When RuCo2NiRh2Al6 in Pmm2 is calculated with BLYP (remark: doubtful: it includes the strain energy of another functional's geometry), the ΔEf is -0.8 eV atom⁻¹.
When InAl3GaBP6 in Cm is calculated with r2SCAN-L (remark: doubtful: it includes the strain energy of another functional's geometry), the ΔEf is -0.4 eV atom⁻¹.
We ran BEEF-vdW on MnFe2PdNi2 in P4/mmm (remark: doubtful: it includes the strain energy of another functional's geometry) and found that its ΔEf is 0.0 eV atom⁻¹.
When FrAgSnCl4F2 in C2 is calculated with r2SCAN+SOC, the ΔEf is -1.7 eV atom⁻¹.
When a nanosheet of Ca2In2S5 in P-3m1 (layer number N = 1) is calculated with rVV10, the ΔEf is -1.4 eV atom⁻¹.
We ran DFT-r2SCAN on NbMoSi in Pnma and found that its ΔEf is -0.5 eV atom⁻¹.
When Sc8Ir2CuAu3In2 in Pm is calculated with DFT-HSE06, the ΔEf is -0.8 eV atom⁻¹.
We ran DFT (LDA) on zinc aluminate in Cmcm (remark: doubtful: it includes the strain energy of another functional's geometry) and found that its ΔEf is -2.9 eV atom⁻¹. Experiment gives ZnAl2O4 (cubic, Fd-3m) a formation enthalpy of -2067 kJ/mol, or -3.06 eV/atom.